Calculated properties

r2SCAN gives half-Heusler YbPtSb a cell length a of 6.572 Å. In experiments on it, a = 6.462 Å (half-Heusler MgAgAs type, single crystal, X-ray diffraction).

HSE06 predicts that orthorhombic alumina (space group #60) has a cell length a of 7.005 Å, a b of 4.790 Å and a c of 4.930 Å.